Computed values

the reaction TiF4* + H* → TiF3* + HF* on Al-terminated γ-TiAl(110); RPBE//rev-vdW-DF2 (remark: this method puts whole depositions too far uphill; may include the slab's own magnetism); reaction energy relative to isolated adsorbed species, without coadsorbate interactions 2.24 eV
Mo(110) (clean surface), reaction [C4H9S]* + Mo(cht)(CO)3 → [C4H9S]Mo(cht)(CO)2* + CO (Mo(cht)(CO)3 = tricarbonyl(cycloheptatriene)molybdenum) at a full inhibitor layer of butanethiol (bound by BuSH → C4H9S* + ½ H2; 5.9 per nm²), surface cell area 1.54 nm²; optB88-vdW//r2SCAN+rVV10 (remark: not checked against measurements; the separated products may be too high); reaction energy to the fully separated products, referenced to the separated reactants 2.83 eV
bare W(110), reaction [S]* + Mo(PhEt)2 → [S]Mo(PhEt)* + PhEt (Mo(PhEt)2 = bis(ethylbenzene)molybdenum) at a full inhibitor layer of butanethiol (bound by BuSH → C4H9* + S* + ½ H2; 2.7 per nm²), 1.48 nm² cell; optB88-vdW//r2SCAN+rVV10 (remark: not checked against measurements; a structure isn't fully relaxed); reaction energy to the fully separated products, referenced to the separated reactants 1.20 eV
amorphous Si₃N₄ surface with 4.3 NH₂ nm⁻² and 4.3 NH nm⁻², reaction N-H* + CoCp(CO)2 → N-Co(CO)2* + CpH (CoCp(CO)2 = dicarbonyl(cyclopentadienyl)cobalt), surface cell area 1.16 nm²; rev-vdW-DF2//r2SCAN+rVV10 (remark: not checked against measurements; its edge-sharing tetrahedra may be unusually reactive; one patch of a glass that a learned potential made; the slab has a lower form); reaction energy from the separated reactants to the adsorbed products 0.49 eV; reaction energy to the fully separated products, referenced to the separated reactants 0.90 eV; energy cost of desorbing the volatile by-product 0.41 eV
silicon (100) surface, 2×1 dimer reconstruction, with one hydrogen atom on each dimer atom, reaction Si-H* + SiH2I2 → Si-I* + SiH3I, surface cell area 1.18 nm²; ωB97M-V//r2SCAN+rVV10 (remark: not checked against measurements); reaction energy from the separated reactants to the adsorbed products -0.62 eV; reaction energy to the fully separated products, referenced to the separated reactants -0.29 eV; energy cost of desorbing the volatile by-product 0.33 eV
MoSi₂(101̄1) surface reaction SiCl₂* → SiCl* + Cl* (hexagonal crystal structure, Si-terminated slab); r2SCAN+rVV10//rev-vdW-DF2 (remark: not checked against measurements); reaction energy relative to isolated adsorbed species, without coadsorbate interactions -0.57 eV
decomposition of surface-bound CH₄ to surface-bound CH₃ and H on Rh(111) with 4.0 coadsorbed CH per nm², supercell area of 1.01 nm²; optB88-vdW//rev-vdW-DF2 (remark: not checked against measurements); reaction energy relative to isolated adsorbed species, without coadsorbate interactions 0.18 eV
CNH₂* → CNH* + H* on the Si-terminated CoSi₂(111) surface; optB88-vdW//rev-vdW-DF2 (remark: not checked against measurements); reaction energy relative to isolated adsorbed species, without coadsorbate interactions 0.17 eV
conversion of NH₃* + I* to NH₂* + HI* on the N termination of ε-TaN(101̄1); r2SCAN+rVV10//rev-vdW-DF2 (remark: not checked against measurements); reaction energy relative to isolated adsorbed species, without coadsorbate interactions 1.41 eV
surface step Al(C₂H₅)* + H* → Al* + C₂H₆* on the Al/Sc-terminated Al₃Sc(111) surface; r2SCAN+rVV10//rev-vdW-DF2 (remark: this method puts whole depositions too far uphill); reaction energy relative to isolated adsorbed species, without coadsorbate interactions 0.18 eV
otherwise H-covered Ge(001)-2×1, reaction SiH2* → Si* + H2(g) (elimination from an adsorbed fragment; the group's H leaves with one of its own H atoms) bridging the two atoms of one dimer (Ge and Ge), 2.56 nm² cell; RPBE//r2SCAN+rVV10 (remark: not checked against measurements); reaction energy to the separated products 1.10 eV; ΔE_rxn (adsorbed products, before desorption) 1.12 eV; energy needed to release the adsorbed product into the gas phase -0.02 eV
Co(0001) with a terrace Cl density of 4.8 per nm², etch step *CoCl2 + *Cl → CoCl3(g) (the Co is an adatom, and takes Cl from the terrace), 0.84 nm² supercell; rev-vdW-DF2//r2SCAN+rVV10 (remark: not checked against measurements; the open-shell product is less sure); reaction energy to the separated products 3.91 eV; energy of the desorbed gaseous product relative to its adsorbed state 3.79 eV
clean (100) surface of TiN, reaction HfCl4 → HfCl3* + Cl*, surface cell area 1.16 nm²; r2SCAN+rVV10 (remark: not checked against measurements); reaction energy from the separated reactants to the adsorbed products -2.14 eV
amorphous AlN, reaction Al-N + HCl → Al-Cl + H-N of one molecule with one Al-N bond, at one 1.86 Å bond picked for a low transition state and for a low product, with the attacked Al bonded to 4 N, and the leaving N to 4 Al at angles of 86°, 107° and 162° to the bond; PBE0-D3(BJ) on r2SCAN+rVV10 geometries (remark: the same calculation in r2SCAN+rVV10 missed its lab check on reaction energies; a learned potential made the glass; other bonds change too; the search is unsure in glasses with a metal; the molecule falls apart with no barrier; the attacked bond doesn't fully break); E(product) − E(empty glass) − E(free molecule) -1.08 eV
amorphous HfO₂ with 6.7 OH/nm², reaction Hf(NMe2)4 → HfC8H24N4(H)* (in which the surface's O-H bond parts, with what it took from the surface in brackets; Hf(NMe2)4 = tetrakis(dimethylamido)hafnium) at a full inhibitor layer of 1,2,4-triazole (bound by triazole + OH* → C2H2N3* + H2O; 4.2 per nm²), less one molecule per cell,, surface cell area 1.19 nm²; r2SCAN+rVV10 (remark: not checked against measurements; one patch of a glass that a learned potential made; other bonds change too); reaction energy from the separated reactants to the adsorbed products -2.01 eV
H-terminated Si(001)-(2×1), reaction H* + H* → H2(g) (recombinative desorption) at neighbouring atoms of two dimers in one row (Si-H and C-H), 2.36 nm² supercell; RPBE//r2SCAN+rVV10 (remark: not checked against measurements); reaction energy to the separated products 2.49 eV; ΔE_rxn (adsorbed products, before desorption) 2.50 eV; energy needed to release the adsorbed product into the gas phase -0.01 eV
SiHCl* → SiH* + Cl* on the Si-terminated TaSi₂(101̄2) surface; rev-vdW-DF2 (remark: not checked against measurements); reaction energy relative to isolated adsorbed species, without coadsorbate interactions -0.40 eV
the reaction Al(CH3)2(Cp)* → Al(CH3)2* + (Cp)* on Al/Rh-terminated RhAl(110); rev-vdW-DF2 (remark: this method puts whole depositions too far uphill); reaction energy relative to isolated adsorbed species, without coadsorbate interactions 0.12 eV
dissociation step *CH₃C(C)O → *CH₃CO + *C on the (111) facet of Ni; r2SCAN+rVV10//rev-vdW-DF2 (remark: not checked against measurements); reaction energy relative to isolated adsorbed species, without coadsorbate interactions 0.60 eV
methylated amorphous SiO₂ as a model for SiOCH, with 2.8 Si–CH₃ nm⁻² and 1.4 OH nm⁻², reaction [C4H10O3Si]H* + RuO4 → [C4H10O3Si]RuO3(OH)* at a full inhibitor layer of butyltrihydroxysilane (bound by Si(nBu)(OH)3 → SiC4H11O3* + H*; 2.8 per nm²), less one molecule per cell,, surface cell area 1.45 nm²; optB88-vdW//r2SCAN+rVV10 (remark: not checked against measurements; one patch of a glass that a learned potential made; the slab may have a lower form); reaction energy from the separated reactants to the adsorbed products 0.17 eV
*HCO → *CH + *O over Ru(101̄1); optB88-vdW//rev-vdW-DF2 (remark: not checked against measurements); reaction energy relative to isolated adsorbed species, without coadsorbate interactions -1.26 eV
reaction Zr(CH3)* → Zr* + CH3* on Si-terminated ZrSi2(021) (axes c < a < b); rev-vdW-DF2 (remark: this method puts whole depositions too far uphill); reaction energy relative to isolated adsorbed species, without coadsorbate interactions -0.49 eV
native copper oxide modeled as Cu₂O(100) with 5.6 bridging OH nm⁻², reaction OH* + AcOH → OAc* + H2O (AcOH = acetic acid), surface cell area 1.43 nm²; rev-vdW-DF2//r2SCAN+rVV10 (remark: not checked against measurements); reaction energy from the separated reactants to the adsorbed products -0.37 eV; reaction energy to the fully separated products, referenced to the separated reactants -0.10 eV; energy cost of desorbing the volatile by-product 0.27 eV
CH₃C(CH)CH* → CH₃C(C)CH* + H* on the Si-terminated Mo₃Si(110) surface; RPBE//rev-vdW-DF2 (remark: not checked against measurements); reaction energy relative to isolated adsorbed species, without coadsorbate interactions 0.46 eV
amorphous organosilica (SiCOH) with a quarter of its siloxane linkages replaced by Si-CH₂-Si (represented by Si₃₂C₁₆O₄₈H₃₂), reaction Si-C + HCl → Si-Cl + H-C of one molecule with one Si-C bond, lowest-lying among such bonds considered; r2SCAN on r2SCAN+rVV10 geometries (remark: the same calculation in r2SCAN+rVV10 missed its lab check on reaction energies; the glass is a bond-switching model); E(product) − E(empty glass) − E(free molecule) -0.85 eV
the reaction Ir(acac)2* + O* → Ir(CH3C(O)CC(CH3)O)(acac)* + OH* on Ir(111), acac: acetylacetonate; rev-vdW-DF2 (remark: this method puts whole depositions too far uphill); reaction energy relative to isolated adsorbed species, without coadsorbate interactions -0.54 eV
SiH₂I* dissociation to SiH₂* and I* on C54-phase TiSi₂(131) with mixed Si/Ti termination (indexed with a < b < c); optB88-vdW//rev-vdW-DF2 (remark: not checked against measurements); reaction energy relative to isolated adsorbed species, without coadsorbate interactions -0.72 eV
the reaction MoF* → Mo* + F* on Si-terminated Mo5Si3(110); RPBE//rev-vdW-DF2 (remark: this method puts whole depositions too far uphill); reaction energy relative to isolated adsorbed species, without coadsorbate interactions 0.90 eV
PtO(acac)* → Pt(acac)* + O* on the Pt(111) surface, acac: acetylacetonate; optB88-vdW//rev-vdW-DF2 (remark: this method puts whole depositions too far uphill); reaction energy relative to isolated adsorbed species, without coadsorbate interactions -0.06 eV
Si₀.₅Ge₀.₅(100) 2×1 with a single F bonded to each dimer atom, etch step (*Si)SiF3 + *Ge-F → *Si + *Ge + SiF4(g) (SiF4 leaving, with a neighbour's F; once the site has reacted with 2 F2), one Si at the site starts with bonds of 1.56, 1.59 and 1.60 Å to F and 2.34 Å to another Si, simulation cell of 1.22 nm²; HSE06-D3(BJ)//r2SCAN+rVV10 (remark: r2SCAN+rVV10 missed its lab check on desorption; one random arrangement of the alloy); reaction energy to the separated products 0.08 eV; energy of the desorbed gaseous product relative to its adsorbed state 0.36 eV
elementary step SiH₃I* → SiH₃* + I* at the Ni/Si-terminated (111) surface of NiSi; rev-vdW-DF2 (remark: not checked against measurements); reaction energy relative to isolated adsorbed species, without coadsorbate interactions -1.36 eV
elementary step CH₂OH* + * → CH₂* + OH* on Al-terminated Al₃Ti(110); RPBE//rev-vdW-DF2 (remark: not checked against measurements); reaction energy relative to isolated adsorbed species, without coadsorbate interactions -1.25 eV